RbNa₂ScCl₆ (space group C2, #5) by r2SCAN+rVV10 -> rubidium 4p occupation number per atom 6.0, band center ε_4p − E_VBM of occupied Rb states -8.28 eV, scandium 3d occupation number per atom 1.5, chlorine 3p occupation number per atom 5.6, band center ε_3p − E_VBM of occupied Cl states -0.95 eV
Tl₂CaPtO₆ (space group P2₁/c, #14) by DFT (r2SCAN) -> thallium 6s occupation number per atom 0.9, band center ε_6s − E_VBM of occupied Tl states -5.52 eV, thallium 6p occupation number per atom 0.7, band center ε_6p − E_VBM of occupied Tl states -3.53 eV, platinum 5d occupation number per atom 7.5, band center ε_5d − E_VBM of occupied Pt states -3.69 eV
YCuP₂ (space group P4/nmm, #129) by DFT (r2SCAN) -> yttrium 4d occupation number per atom 2.2, copper 3d occupation number per atom 9.7, band center ε_3d − E_F of occupied Cu states -3.36 eV, phosphorus 3p occupation number per atom 3.8, band center ε_3p − E_F of occupied P states -3.45 eV
Ba₃Cu₁₇AgP₆ (space group C2/m, #12) by DFT (r2SCAN) -> barium 5p occupation number per atom 6.0, band center ε_5p − E_F of occupied Ba states -13.80 eV, copper 3d occupation number per atom 9.8, band center ε_3d − E_F of occupied Cu states -3.12 eV, silver 4d occupation number per atom 9.9, band center ε_4d − E_F of occupied Ag states -4.96 eV
Ti₂Zn₂C (space group R3̄m, #166) by DFT (r2SCAN) -> titanium 3d occupation number per atom 2.9, band center ε_3d − E_F of occupied Ti states -2.35 eV, zinc 3d occupation number per atom 10, band center ε_3d − E_F of occupied Zn states -7.52 eV, carbon 2p occupation number per atom 3.3, band center ε_2p − E_F of occupied C states -3.69 eV
MgTi₃Pt₄ (space group Pmma, #51) by DFT (r2SCAN) -> titanium 3d occupation number per atom 2.9, band center ε_3d − E_F of occupied Ti states -2.34 eV, platinum 5d occupation number per atom 9.0, band center ε_5d − E_F of occupied Pt states -4.11 eV
MgNi₂Si (space group P6₃/mmc, #194) by DFT (r2SCAN) -> nickel 3d occupation number per atom 9.0, band center ε_3d − E_F of occupied Ni states -2.09 eV, silicon 3p occupation number per atom 3.3, band center ε_3p − E_F of occupied Si states -4.08 eV
Sr5Te4S (space group I4/mmm) by r2SCAN+rVV10 -> tellurium 5s occupation number per atom 1.8, band center ε_5s − E_VBM of occupied Te states -9.77 eV, tellurium 5p occupation number per atom 5.4, band center ε_5p − E_VBM of occupied Te states -1.34 eV, sulfur 3p occupation number per atom 5.4, band center ε_3p − E_VBM of occupied S states -1.65 eV
LiSr₂CuP₂ (space group P6̄m2, #187) by DFT (r2SCAN) -> copper 3d occupation number per atom 9.8, band center ε_3d − E_VBM of occupied Cu states -3.01 eV, phosphorus 3p occupation number per atom 4.8, band center ε_3p − E_VBM of occupied P states -2.32 eV
C₁₂H₁₄N₄O₃ (space group P1̄, #2) by r2SCAN+rVV10 -> nitrogen 2p occupation number per atom 3.2, band center ε_2p − E_VBM of occupied N states -4.21 eV
Mn₂Sb₃Te (space group Pm, #6) by DFT (r2SCAN) -> manganese 3d occupation number per atom 5.5, band center ε_3d − E_F of occupied Mn states -3.31 eV, antimony 5s occupation number per atom 1.8, band center ε_5s − E_F of occupied Sb states -9.31 eV, antimony 5p occupation number per atom 3.5, band center ε_5p − E_F of occupied Sb states -2.84 eV
C₁₄H₁₂CdN₈S₂ (space group C2/c, #15) by r2SCAN+rVV10 -> hydrogen 1s occupation number per atom 0.7, band center ε_1s − E_VBM of occupied H states -6.23 eV, sulfur 3p occupation number per atom 4.4, band center ε_3p − E_VBM of occupied S states -1.85 eV
K2OsO2(OH)4 (space group I4/mmm) by DFT (r2SCAN) -> potassium 3p occupation number per atom 6.0, band center ε_3p − E_VBM of occupied K states -12.82 eV, osmium 5d occupation number per atom 5.1, band center ε_5d − E_VBM of occupied Os states -5.73 eV, oxygen 2p occupation number per atom 5.0, band center ε_2p − E_VBM of occupied O states -4.07 eV
BaCd₂(AsO₄)₂ (space group R3̄, #148) by DFT (r2SCAN) -> barium 5p occupation number per atom 6.0, band center ε_5p − E_VBM of occupied Ba states -10.24 eV, cadmium 4d occupation number per atom 9.9, band center ε_4d − E_VBM of occupied Cd states -6.37 eV, arsenic 4s occupation number per atom 0.5, band center ε_4s − E_VBM of occupied As states -8.19 eV
Ni2Pt6Ga (space group P42/mnm) by DFT (r2SCAN) -> gallium 4p occupation number per atom 2.3, band center ε_4p − E_F of occupied Ga states -4.93 eV
Mg₂Pd₂InGa (space group Pmc2₁, #26) by DFT (r2SCAN) -> palladium 4d occupation number per atom 9.5, band center ε_4d − E_F of occupied Pd states -3.42 eV, indium 5s occupation number per atom 1.2, band center ε_5s − E_F of occupied In states -5.68 eV, indium 5p occupation number per atom 2.2, band center ε_5p − E_F of occupied In states -3.37 eV
CoNi3Si4 (space group P21/m) by DFT (r2SCAN) -> cobalt 3d occupation number per atom 8.1, band center ε_3d − E_F of occupied Co states -2.23 eV, nickel 3d occupation number per atom 8.9, band center ε_3d − E_F of occupied Ni states -2.95 eV, silicon 3p occupation number per atom 2.9, band center ε_3p − E_F of occupied Si states -4.60 eV
YRh₂ (space group P6₃/mmc, #194) by DFT (r2SCAN) -> yttrium 4d occupation number per atom 2.0, band center ε_4d − E_F of occupied Y states -2.61 eV, rhodium 4d occupation number per atom 8.3, band center ε_4d − E_F of occupied Rh states -2.76 eV
LaTiSi (space group P4/nmm) by DFT (r2SCAN) -> silicon 3p occupation number per atom 3.2, band center ε_3p − E_F of occupied Si states -2.14 eV
RbLuGeS₃ (space group P2₁/m, #11) by r2SCAN+rVV10 -> rubidium 4p occupation number per atom 6.0, band center ε_4p − E_VBM of occupied Rb states -11.13 eV, lutetium 5d occupation number per atom 1.9, lutetium 4f occupation number per atom 14, band center ε_4f − E_VBM of occupied Lu states -4.25 eV, germanium 4s occupation number per atom 1.6
Mg₂GaPN₄ (space group Pmn2₁, #31) by DFT (r2SCAN) -> nitrogen 2p occupation number per atom 4.6, band center ε_2p − E_VBM of occupied N states -2.82 eV
ZrRhPdZn (space group F4̄3m, #216) by DFT (r2SCAN) -> zinc 3d occupation number per atom 10, band center ε_3d − E_F of occupied Zn states -7.33 eV
Nb2CrMn (space group P4/mmm) by DFT (r2SCAN) -> niobium 4d occupation number per atom 4.3, band center ε_4d − E_F of occupied Nb states -2.36 eV, chromium 3d occupation number per atom 5.2, band center ε_3d − E_F of occupied Cr states -1.60 eV, manganese 3d occupation number per atom 5.9, band center ε_3d − E_F of occupied Mn states -1.67 eV
Na₂PbTeO₆ (space group Pnn2, #34) by DFT (r2SCAN) -> tellurium 5p occupation number per atom 1.3, band center ε_5p − E_VBM of occupied Te states -4.73 eV, oxygen 2p occupation number per atom 5.0, band center ε_2p − E_VBM of occupied O states -1.89 eV